Task: estimate the DFT (r2SCAN) result for the (001) surface of K$_{2}$UOS$_{3}$ (space group Immm).
Answer: IP 4.72 eV

Q: What does DFT (r2SCAN) give for Zr$_{5}$O$_{2}$N$_{4}$ (space group C2/m)?
A: The magnetic moment is 0.00 μB per atom.

Task: estimate the r2SCAN+rVV10 result for Ag$_{32}$Sn$_{7}$MoSe$_{32}$ (space group Cm).
Answer: volume 24.2 Å³ per atom

In the lab, CrAs (B31 (MnP type), Pnma) shows a density of 6.81 g/cm³.
Q: What does r2SCAN+rVV10 give for CrAs (space group P6$_{3}$/mmc)?
A: The mass per unit volume is 6.38 g/cc, the cohesive energy (E$_{coh}$) is 3.82 eV atom⁻¹ and the density of states at the Fermi level is 0.316 per eV per atom.